* a-InGaZnO4 obtained at a quenching rate of 270 K ps⁻¹, Zn atom (bonded to 4 O; 3.81 Å from the defect) at interstitial H (charge -1; as H on metal; nearest metals Ga at 1.6 Å, Ga at 2.0 Å, In at 2.6 Å, Zn at 3.5 Å and Zn at 3.5 Å): r²SCAN (remark: such values missed their lab check; a learned potential made the glass; usually not the lowest form at this charge) quadrupole coupling C_Q of ⁶⁷Zn -23.1 MHz, field-gradient asymmetry η 0.60